DFT results

According to SOGGA11, Ba2Mg4CoPt in Amm2 (Amm2 order with 44% unlike pairs) (remark: doubtful: it includes the strain energy of another functional's geometry) has an energy per atom referenced to the Amm2-ordered phase with 67% unlike pairs of -2.128 meV/atom. According to HSE06 hybrid DFT, Mg<sub>4</sub>La<sub>2</sub>AuAg in Amm2 (Amm2 chemical order, 44% hetero-pairs) (remark: doubtful: it includes the strain energy of another functional's geometry) has an energy per atom referenced to the Amm2-ordered phase with 67% unlike pairs of -1.314 meV/atom. According to HISS, MgCd<sub>2</sub>Y<sub>3</sub>Au<sub>2</sub>Ag in Amm2 (Amm2 chemical order, 33% hetero-pairs) (remark: doubtful: it includes the strain energy of another functional's geometry) has an energy per atom referenced to the Amm2-ordered phase with 67% unlike pairs of 5.541 meV/atom.